Calculated properties

At the DFT (PBEsol) level, GaAl2As3 (I-4m2, no. 119) (remark: without LO-TO splitting) shows a highest phonon wavenumber at q = 0 (without LO–TO splitting) of 383 cm⁻¹. According to r2SCAN+rVV10, Cu3C (R-3c, no. 167) (in the Ni3C lattice) has a density of states within about 0.4 eV of the Fermi energy of 0.474 states/eV per atom.